alpha-alumina, Ca<sub>Al</sub>–N<sub>O</sub> center, charge +1, spin 1/2, about C1 symmetry, nucleus: Ca with 5 O at 2.09 to 2.50 Å and 1 N at 2.40 Å, part of the defect, 2.4 Å from the atom with the most spin by PBEsol on HSE06 geometries (remark: this charge is never the stable one; the isotropic part lacks core polarization) -> a<sub>iso</sub> for calcium-43 0.72 MHz, anisotropic ⁴³Ca hyperfine constant b (A∥ = a + 2b) -0.19 MHz
bixbyite yttrium oxide, Ca<sub>Y</sub>–H<sub>i</sub> center, charge -1, spin 1/2, on the Y site with 6 O at a mean 2.28 Å, about C1 symmetry, nucleus: Ca with 6 O at 2.36 to 2.38 Å, part of the defect, 4.15 Å from the atom with the most spin by r2SCAN on HSE06 geometries (remark: this charge is never the stable one; the isotropic part lacks core polarization) -> a<sub>iso</sub> for calcium-43 -2.89 MHz, anisotropic ⁴³Ca hyperfine constant b (A∥ = a + 2b) -0.54 MHz
wurtzite AlN (P63mc), Ca on Al's site next to Ca on Al's site, charge 0, spin 1, about C1 symmetry, nucleus: Ca with 5 N at 2.16 to 2.70 Å, part of the defect, 2.27 Å from the atom with the most spin by DFT-HSE06 (remark: the isotropic part lacks core polarization) -> a<sub>iso</sub> for calcium-43 -5.80 MHz, anisotropic ⁴³Ca hyperfine constant b (A∥ = a + 2b) -4.33 MHz
hexagonal gallium nitride, Be<sub>Ga</sub>–Ca<sub>Ga</sub> center, charge -1, spin 1/2, about C1 symmetry, nucleus: Ca with 4 N at 2.20 to 2.25 Å, part of the defect, 2.25 Å from the atom with the most spin by DFT-HSE06 (remark: the isotropic part lacks core polarization) -> a<sub>iso</sub> for calcium-43 -24.3 MHz, anisotropic ⁴³Ca hyperfine constant b (A∥ = a + 2b) -6.88 MHz
rutile SnO2 (P42/mnm), Ca on Sn's site, charge 0, spin 1, about C2v symmetry, nucleus: Ca with 6 O at 2.17 to 2.38 Å, part of the defect, 2.38 Å from the atom with the most spin by PBEsol on HSE06 geometries (remark: the isotropic part lacks core polarization) -> a<sub>iso</sub> for calcium-43 1.68 MHz, anisotropic ⁴³Ca hyperfine constant b (A∥ = a + 2b) 0.05 MHz
monoclinic gallium oxide, Ca<sub>Ga</sub>–Ga<sub>i</sub> center, charge +1, spin 1/2, on the Ga site with 6 O at a mean 2.00 Å, about C1 symmetry, nucleus: Ca with 6 O at 2.16 to 2.30 Å, part of the defect, 5.9 Å from the atom with the most spin by PBEsol on HSE06 geometries (remark: this charge is never the stable one; the isotropic part lacks core polarization) -> a<sub>iso</sub> for calcium-43 -0.35 MHz, anisotropic ⁴³Ca hyperfine constant b (A∥ = a + 2b) -0.04 MHz